First-principles data

We ran r²SCAN+rVV10 on Cr2SnSe5 (#29) and found that its total magnetic moment per atom is 0.00 μ_B/atom. We ran r²SCAN+U on Fr3NiFe2O6 (#147) and found that its maximum on-site magnetic moment is 3.63 Bohr magnetons, its saturation magnetization is 0.00 T and its ferromagnetic stabilization energy relative to the lowest competing magnetic order is -392 meV per magnetic atom.